{"compound": "As1 Au1 Na2", "space_group": "No. 63", "system": "(100) facet", "method": "r2SCAN+rVV10", "ionization potential (IP) [eV]": 2.42}
{"compound": "Cu2 Hg1 Si1 Te4", "space_group": "No. 121", "system": "(001) facet", "method": "r2SCAN+rVV10", "remark": "about 0.4 eV more on a face of like energy", "semi-local DFT electron affinity (EA) [eV]": 4.14, "E_vac − E_VBM (semilocal DFT) [eV]": 4.53}
{"compound": "Al40 O95 S1 Sc24", "space_group": "No. 1", "method": "DD-RSH-CAM", "calculated band gap E_g [eV]": 6.37}
{"compound": "defect chalcopyrite HgAl2Te4", "method": "hybrid DFT (HSE06)", "calculated band gap E_g [eV]": 1.93}
{"compound": "Au6 Ba12 Pt1", "space_group": "No. 148", "method": "r2SCAN+rVV10", "surface energy for the energetically favored orientation and termination [J/m²]": 0.36, "work function of the most stable termination of the lowest-energy surface [eV]": 2.35}
{"compound": "Ce1 Rh1 Si3", "space_group": "No. 107", "method": "DFT (r2SCAN)", "shear modulus [GPa]": 65, "Young's modulus of elasticity [GPa]": 165}
{"compound": "Ag1 Nb4 S8", "space_group": "No. 160", "method": "r2SCAN+rVV10", "volume per atom [Å3/atom]": 19.1}
{"compound": "Pd4 Ru1 Ti3", "space_group": "No. 123", "method": "DFT (r2SCAN)", "elongation of the equilibrium morphology": 1, "equilibrium crystal shape (ECS) flatness": 1.03, "fraction of the Wulff shape covered by the predominant {hkl} family [%]": 21.2, "⟨γ⟩_Wulff [J/m²]": 1.97, "formation energy of a 5-nanometer particle [eV per atom]": -0.440, "equilibrium morphology sphericity": 0.96}